DFT results

With ωB97M-V//ωB97X-D3(BJ), we obtain for gaseous SnH2(py) (name: dihydrido(pyridine)tin) a C 2p character of the added electron's orbital in the geometry-optimised anion of 72 %, a N 2p character of the added electron's orbital in the geometry-optimised anion of 24 % and an rms radius of the anion orbital holding the extra electron after geometry relaxation of 2.0 Å.

Calculations on gaseous AgCl(CNMe) (name: chloro(methyl isocyanide)silver) with ωB97M-V//ωB97X-D3(BJ) yield a C 2p character of the added electron's orbital in the geometry-optimised anion of 63 %, a N 2p character of the added electron's orbital in the geometry-optimised anion of 11 %, an Ag 5s character of the added electron's orbital in the geometry-optimised anion of 9 %, an excess-electron orbital weight outside the occupied free-atom shells (relaxed anion) of 5 % and an rms radius of the anion orbital holding the extra electron after geometry relaxation of 2.0 Å.

Calculations on gaseous 1-C4F8 (name: octafluoro-1-butene) with ωB97M-V//ωB97X-D3(BJ) yield a C 2p character of the added electron's orbital in the geometry-optimised anion of 63 %, a F 2p character of the added electron's orbital in the geometry-optimised anion of 16 %, a C 2s character of the added electron's orbital in the geometry-optimised anion of 12 %, an excess-electron orbital weight outside the occupied free-atom shells (relaxed anion) of 8 % and an rms radius of the anion orbital holding the extra electron after geometry relaxation of 1.7 Å.

Calculations on gaseous Ni(CO)2(SMe2) (name: dicarbonyl(dimethyl sulfide)nickel) with ωB97M-V//ωB97X-D3(BJ) (remark: more diffuse functions might bind the anion more) yield a C 2p character of the added electron's orbital in the geometry-optimised anion of 56 %, an O 2p character of the added electron's orbital in the geometry-optimised anion of 18 %, an excess-electron orbital weight outside the occupied free-atom shells (relaxed anion) of 19 % and an rms radius of the anion orbital holding the extra electron after geometry relaxation of 2.6 Å.

With ωB97M-V//ωB97X-D3(BJ), we obtain for gaseous Co(NH2)(chd) (name: amido(1,3-cyclohexadiene)cobalt) (remark: a ground state's spin is unsure) a C 2p character of the added electron's orbital in the geometry-optimised anion of 70 %, a Co 4s character of the added electron's orbital in the geometry-optimised anion of 8 %, a Co 3d character of the added electron's orbital in the geometry-optimised anion of 7 %, a H 1s character of the added electron's orbital in the geometry-optimised anion of 5 % and an rms radius of the anion orbital holding the extra electron after geometry relaxation of 2.1 Å.

Calculations on gaseous MnBr(CO)2 (name: bromodicarbonylmanganese) with ωB97M-V//ωB97X-D3(BJ) (remark: a ground state's spin is unsure; spin-contaminated) yield a C 2p character of the added electron's orbital in the geometry-optimised anion of 41 %, a Mn 3d character of the added electron's orbital in the geometry-optimised anion of 29 %, an O 2p character of the added electron's orbital in the geometry-optimised anion of 24 %, an excess-electron orbital weight outside the occupied free-atom shells (relaxed anion) of 6 % and an rms radius of the anion orbital holding the extra electron after geometry relaxation of 1.8 Å.

With ωB97M-V//ωB97X-D3(BJ), we obtain for gaseous CH2CN (name: cyanomethyl radical) a C 2p character of the added electron's orbital in the geometry-optimised anion of 70 %, a N 2p character of the added electron's orbital in the geometry-optimised anion of 27 % and an rms radius of the anion orbital holding the extra electron after geometry relaxation of 1.7 Å.

Calculations on gaseous BMe2(OAc) (name: (acetato)dimethylborane) with ωB97M-V//ωB97X-D3(BJ) (remark: the ion is at best metastable) yield a C 2p character of the added electron's orbital in the geometry-optimised anion of 47 %, an O 2p character of the added electron's orbital in the geometry-optimised anion of 29 %, a C 2s character of the added electron's orbital in the geometry-optimised anion of 8 %, a H 1s character of the added electron's orbital in the geometry-optimised anion of 7 %, an excess-electron orbital weight outside the occupied free-atom shells (relaxed anion) of 6 % and an rms radius of the anion orbital holding the extra electron after geometry relaxation of 1.8 Å.

Calculations on gaseous iBu (name: isobutyl radical) with ωB97M-V//ωB97X-D3(BJ) yield a C 2p character of the added electron's orbital in the geometry-optimised anion of 81 %, a C 2s character of the added electron's orbital in the geometry-optimised anion of 8 %, a H 1s character of the added electron's orbital in the geometry-optimised anion of 7 %, an excess-electron orbital weight outside the occupied free-atom shells (relaxed anion) of 4 % and an rms radius of the anion orbital holding the extra electron after geometry relaxation of 1.7 Å.

With ωB97M-V//ωB97X-D3(BJ), we obtain for gaseous Pd(CO)2 (name: dicarbonylpalladium) a C 2p character of the added electron's orbital in the geometry-optimised anion of 64 %, an O 2p character of the added electron's orbital in the geometry-optimised anion of 21 %, an excess-electron orbital weight outside the occupied free-atom shells (relaxed anion) of 15 % and an rms radius of the anion orbital holding the extra electron after geometry relaxation of 2.6 Å.

With ωB97M-V//ωB97X-D3(BJ), we obtain for gaseous c-C4F8 (name: octafluorocyclobutane) a C 2p character of the added electron's orbital in the geometry-optimised anion of 50 %, a F 2p character of the added electron's orbital in the geometry-optimised anion of 35 %, a F 2s character of the added electron's orbital in the geometry-optimised anion of 7 %, an excess-electron orbital weight outside the occupied free-atom shells (relaxed anion) of 8 % and an rms radius of the anion orbital holding the extra electron after geometry relaxation of 1.8 Å.

Calculations on gaseous Ru(C6H6)(chd) (name: (benzene)(1,3-cyclohexadiene)ruthenium) with ωB97M-V//ωB97X-D3(BJ) (remark: more diffuse functions might bind the anion more; the ion is at best metastable) yield a C 2p character of the added electron's orbital in the geometry-optimised anion of 74 %, a Ru 4d character of the added electron's orbital in the geometry-optimised anion of 13 %, an excess-electron orbital weight outside the occupied free-atom shells (relaxed anion) of 6 % and an rms radius of the anion orbital holding the extra electron after geometry relaxation of 2.4 Å.

Calculations on gaseous Ru(C6H6)(C4H6) (name: (benzene)(butadiene)ruthenium) with ωB97M-V//ωB97X-D3(BJ) (remark: the ion is at best metastable) yield a C 2p character of the added electron's orbital in the geometry-optimised anion of 74 %, a Ru 4d character of the added electron's orbital in the geometry-optimised anion of 14 %, an excess-electron orbital weight outside the occupied free-atom shells (relaxed anion) of 6 % and an rms radius of the anion orbital holding the extra electron after geometry relaxation of 2.3 Å.

With ωB97M-V//ωB97X-D3(BJ), we obtain for gaseous Rh(EtCp)(CO)2 (name: dicarbonyl(ethylcyclopentadienyl)rhodium) a C 2p character of the added electron's orbital in the geometry-optimised anion of 40 %, a Rh 4d character of the added electron's orbital in the geometry-optimised anion of 33 %, a C 2s character of the added electron's orbital in the geometry-optimised anion of 12 %, an O 2p character of the added electron's orbital in the geometry-optimised anion of 8 %, an excess-electron orbital weight outside the occupied free-atom shells (relaxed anion) of 6 % and an rms radius of the anion orbital holding the extra electron after geometry relaxation of 2.2 Å.

Calculations on gaseous Ni(CO)2(PH3) (name: dicarbonyl(phosphine)nickel) with ωB97M-V//ωB97X-D3(BJ) yield a C 2p character of the added electron's orbital in the geometry-optimised anion of 51 %, an O 2p character of the added electron's orbital in the geometry-optimised anion of 18 %, a P 3p character of the added electron's orbital in the geometry-optimised anion of 8 %, a H 1s character of the added electron's orbital in the geometry-optimised anion of 7 %, an excess-electron orbital weight outside the occupied free-atom shells (relaxed anion) of 16 % and an rms radius of the anion orbital holding the extra electron after geometry relaxation of 2.4 Å.

Calculations on gaseous ZrCl4(py) (name: tetrachloro(pyridine)zirconium) with ωB97M-V//ωB97X-D3(BJ) yield a C 2p character of the added electron's orbital in the geometry-optimised anion of 66 %, a N 2p character of the added electron's orbital in the geometry-optimised anion of 16 %, a Zr 4d character of the added electron's orbital in the geometry-optimised anion of 12 % and an rms radius of the anion orbital holding the extra electron after geometry relaxation of 2.3 Å.

Calculations on gaseous ZrF4(NCMe) (name: (acetonitrile)tetrafluorozirconium) with ωB97M-V//ωB97X-D3(BJ) yield a C 2p character of the added electron's orbital in the geometry-optimised anion of 35 %, a N 2p character of the added electron's orbital in the geometry-optimised anion of 32 %, a C 2s character of the added electron's orbital in the geometry-optimised anion of 11 %, a Zr 4d character of the added electron's orbital in the geometry-optimised anion of 8 %, a H 1s character of the added electron's orbital in the geometry-optimised anion of 4 % and an excess-electron orbital weight outside the occupied free-atom shells (relaxed anion) of 7 %.

With ωB97M-V//ωB97X-D3(BJ), we obtain for gaseous CF2=CFCH=CH2 (name: 1,1,2-trifluoro-1,3-butadiene) a C 2p character of the added electron's orbital in the geometry-optimised anion of 76 %, a F 2p character of the added electron's orbital in the geometry-optimised anion of 9 %, a C 2s character of the added electron's orbital in the geometry-optimised anion of 8 %, an excess-electron orbital weight outside the occupied free-atom shells (relaxed anion) of 7 % and an rms radius of the anion orbital holding the extra electron after geometry relaxation of 2.2 Å.

Calculations on gaseous Ir(allyl)(CO)2 (name: (allyl)dicarbonyliridium) with ωB97M-V//ωB97X-D3(BJ) yield a C 2p character of the added electron's orbital in the geometry-optimised anion of 66 %, an O 2p character of the added electron's orbital in the geometry-optimised anion of 14 %, an excess-electron orbital weight outside the occupied free-atom shells (relaxed anion) of 12 % and an rms radius of the anion orbital holding the extra electron after geometry relaxation of 2.4 Å.

With ωB97M-V//ωB97X-D3(BJ), we obtain for gaseous RhF(CO)3 (name: tricarbonylfluororhodium) a C 2p character of the added electron's orbital in the geometry-optimised anion of 37 %, a Rh 4d character of the added electron's orbital in the geometry-optimised anion of 25 %, an O 2p character of the added electron's orbital in the geometry-optimised anion of 15 %, a C 2s character of the added electron's orbital in the geometry-optimised anion of 10 %, a F 2p character of the added electron's orbital in the geometry-optimised anion of 6 % and an excess-electron orbital weight outside the occupied free-atom shells (relaxed anion) of 7 %.

With ωB97M-V//ωB97X-D3(BJ), we obtain for gaseous CBrI2 (name: bromodiiodomethyl radical) a C 2p character of the added electron's orbital in the geometry-optimised anion of 35 %, an I 5p character of the added electron's orbital in the geometry-optimised anion of 31 %, a C 2s character of the added electron's orbital in the geometry-optimised anion of 18 %, a Br 4p character of the added electron's orbital in the geometry-optimised anion of 12 % and an rms radius of the anion orbital holding the extra electron after geometry relaxation of 2.1 Å.

With ωB97M-V//ωB97X-D3(BJ), we obtain for gaseous CF3CHF (name: 1,2,2,2-tetrafluoroethyl radical) a C 2p character of the added electron's orbital in the geometry-optimised anion of 69 %, a F 2p character of the added electron's orbital in the geometry-optimised anion of 15 %, a C 2s character of the added electron's orbital in the geometry-optimised anion of 12 % and an rms radius of the anion orbital holding the extra electron after geometry relaxation of 1.4 Å.

With ωB97M-V//ωB97X-D3(BJ), we obtain for gaseous CBrI (name: bromoiodomethylene) a C 2p character of the added electron's orbital in the geometry-optimised anion of 75 %, a Br 4p character of the added electron's orbital in the geometry-optimised anion of 11 %, an I 5p character of the added electron's orbital in the geometry-optimised anion of 11 % and an rms radius of the anion orbital holding the extra electron after geometry relaxation of 1.7 Å.

With ωB97M-V//ωB97X-D3(BJ), we obtain for gaseous InCl3(py) (name: trichloro(pyridine)indium) a C 2p character of the added electron's orbital in the geometry-optimised anion of 73 %, a N 2p character of the added electron's orbital in the geometry-optimised anion of 23 % and an rms radius of the anion orbital holding the extra electron after geometry relaxation of 2.0 Å.

Calculations on gaseous CoH(chd) (name: (1,3-cyclohexadiene)hydridocobalt) with ωB97M-V//ωB97X-D3(BJ) (remark: a ground state's spin is unsure) yield a C 2p character of the added electron's orbital in the geometry-optimised anion of 72 %, a H 1s character of the added electron's orbital in the geometry-optimised anion of 9 %, a Co 3d character of the added electron's orbital in the geometry-optimised anion of 7 %, an excess-electron orbital weight outside the occupied free-atom shells (relaxed anion) of 9 % and an rms radius of the anion orbital holding the extra electron after geometry relaxation of 2.1 Å.

With ωB97M-V//ωB97X-D3(BJ), we obtain for gaseous MnCl(CO)2 (name: dicarbonylchloromanganese) (remark: a ground state's spin is unsure; spin-contaminated) a C 2p character of the added electron's orbital in the geometry-optimised anion of 42 %, a Mn 3d character of the added electron's orbital in the geometry-optimised anion of 28 %, an O 2p character of the added electron's orbital in the geometry-optimised anion of 24 %, an excess-electron orbital weight outside the occupied free-atom shells (relaxed anion) of 7 % and an rms radius of the anion orbital holding the extra electron after geometry relaxation of 1.8 Å.

Calculations on gaseous SiH3(iPr-amd) (name: (N,N'-diisopropylacetamidinato)silane) with ωB97M-V//ωB97X-D3(BJ) (remark: the ion is at best metastable) yield a C 2p character of the added electron's orbital in the geometry-optimised anion of 44 %, a N 2p character of the added electron's orbital in the geometry-optimised anion of 28 %, a H 1s character of the added electron's orbital in the geometry-optimised anion of 10 %, a C 2s character of the added electron's orbital in the geometry-optimised anion of 6 %, an excess-electron orbital weight outside the occupied free-atom shells (relaxed anion) of 9 % and an rms radius of the anion orbital holding the extra electron after geometry relaxation of 2.0 Å.

Calculations on gaseous CuCl(C2H4) (name: chloro(ethylene)copper) with ωB97M-V//ωB97X-D3(BJ) yield a C 2p character of the added electron's orbital in the geometry-optimised anion of 78 %, a Cu 4s character of the added electron's orbital in the geometry-optimised anion of 11 %, an excess-electron orbital weight outside the occupied free-atom shells (relaxed anion) of 5 % and an rms radius of the anion orbital holding the extra electron after geometry relaxation of 2.0 Å.

With ωB97M-V//ωB97X-D3(BJ), we obtain for gaseous SiH3(hfac) (name: (hexafluoroacetylacetonato)silane) a C 2p character of the added electron's orbital in the geometry-optimised anion of 64 %, an O 2p character of the added electron's orbital in the geometry-optimised anion of 26 %, a F 2p character of the added electron's orbital in the geometry-optimised anion of 5 % and an rms radius of the anion orbital holding the extra electron after geometry relaxation of 1.9 Å.

With ωB97M-V//ωB97X-D3(BJ), we obtain for gaseous In(acac)3 (name: tris(acetylacetonato)indium) a C 2p character of the added electron's orbital in the geometry-optimised anion of 63 %, an O 2p character of the added electron's orbital in the geometry-optimised anion of 22 %, a H 1s character of the added electron's orbital in the geometry-optimised anion of 9 %, an excess-electron orbital weight outside the occupied free-atom shells (relaxed anion) of 5 % and an rms radius of the anion orbital holding the extra electron after geometry relaxation of 2.1 Å.

Calculations on gaseous CF2=C=CF2 (name: tetrafluoroallene) with ωB97M-V//ωB97X-D3(BJ) yield a C 2p character of the added electron's orbital in the geometry-optimised anion of 76 %, a F 2p character of the added electron's orbital in the geometry-optimised anion of 20 %, an excess-electron orbital weight outside the occupied free-atom shells (relaxed anion) of 4 % and an rms radius of the anion orbital holding the extra electron after geometry relaxation of 1.7 Å.

With ωB97M-V//ωB97X-D3(BJ), we obtain for gaseous CHF2 (name: difluoromethyl radical) a C 2p character of the added electron's orbital in the geometry-optimised anion of 56 %, a C 2s character of the added electron's orbital in the geometry-optimised anion of 18 %, a F 2p character of the added electron's orbital in the geometry-optimised anion of 18 %, an excess-electron orbital weight outside the occupied free-atom shells (relaxed anion) of 5 % and an rms radius of the anion orbital holding the extra electron after geometry relaxation of 1.4 Å.